* Co2Ir [P-6m2, #187]: r2SCAN (remark: not the ground state) D(E) averaged from about 0.2 eV below to about 0.2 eV above E_F 0.807 states/eV per atom, spin polarisation of the electronic states near the Fermi level -44.55 %, highest spin moment of any atom 2.090 Bohr magnetons
* ordered Hf0.75Ti0.25P, film, in (11-20) orientation,, about 7 Å thick, with Sb for the outermost P: HSEsol D(E) averaged from about 0.2 eV below to about 0.2 eV above E_F 0.426 states/eV per atom
* Ta4Pt5Zn [P4/mmm]: PBEsol D(E) averaged from about 0.2 eV below to about 0.2 eV above E_F 0.467 states/eV per atom, Hill-averaged shear modulus G_H 122.5 GPa, VRH Young's modulus 316.1 GPa, elastic stiffness constant C11 473.3 GPa, elastic stiffness constant C12 109.2 GPa, elastic stiffness constant C13 175.1 GPa
* In5NiY3, film, in (10-10) orientation,, about 13 Å thick (on the ordered crystal's own axes), with Tl for the outermost In: r2SCAN D(E) averaged from about 0.2 eV below to about 0.2 eV above E_F 0.481 states/eV per atom
* Co3RhIr2 [P3m1, #156], (11-20) facet, 6.6 Å film: r2SCAN D(E) averaged from about 0.2 eV below to about 0.2 eV above E_F 1.024 states/eV per atom, spin polarisation of the electronic states near the Fermi level -22.30 %, highest spin moment of any atom 2.149 Bohr magnetons
* Al2Cu2Ag3 [R3m, #160], (11-20) facet, 4.2 Å film: r2SCAN+SOC D(E) averaged from about 0.2 eV below to about 0.2 eV above E_F 0.458 states/eV per atom
* ordered Ta1.5Nb0.5Mo [P4/mmm, #123], (110) facet, 4.5 Å film: r2SCAN+SOC D(E) averaged from about 0.2 eV below to about 0.2 eV above E_F 1.244 states/eV per atom
* Sn3AsTe2 [C2/m, #12], (001) facet, 19.7 Å film: HISS+SOC D(E) averaged from about 0.2 eV below to about 0.2 eV above E_F 0.327 states/eV per atom
* titanium diselenide [R-3m, #166]: HSE06+D3(BJ) D(E) averaged from about 0.2 eV below to about 0.2 eV above E_F 0.101 states/eV per atom
* Ni2Co2Ru3 [R-3m, #166], (10-11) facet, 8.9 Å film: BEEF-vdW D(E) averaged from about 0.2 eV below to about 0.2 eV above E_F 1.689 states/eV per atom, spin polarisation of the electronic states near the Fermi level -16.56 %, highest spin moment of any atom 1.772 Bohr magnetons
* La2Ni2Ga [C2/c], (010) surface, 8.2 Å film: EV93 D(E) averaged from about 0.2 eV below to about 0.2 eV above E_F 0.816 states/eV per atom
* Pd2Pt2Sr2P3 [I-4m2, #119]: SOGGA D(E) averaged from about 0.2 eV below to about 0.2 eV above E_F 0.429 states/eV per atom
* CoFe3Mn [Cm, #8], (010) facet, 3.9 Å film: r2SCAN D(E) averaged from about 0.2 eV below to about 0.2 eV above E_F 0.835 states/eV per atom, spin polarisation of the electronic states near the Fermi level -66.65 %, highest spin moment of any atom 3.885 Bohr magnetons
* tetragonal germanium phosphide, (110) facet, 12.5 Å film: r2SCAN+D3(BJ) D(E) averaged from about 0.2 eV below to about 0.2 eV above E_F 0.327 states/eV per atom
* PtRh4Ti5 [P4/mmm, #123], (110) facet, 8.2 Å film: WC D(E) averaged from about 0.2 eV below to about 0.2 eV above E_F 1.092 states/eV per atom
* HfTe2Cl2 [C2/m, #12]: HSE06 D(E) averaged from about 0.2 eV below to about 0.2 eV above E_F 0.164 states/eV per atom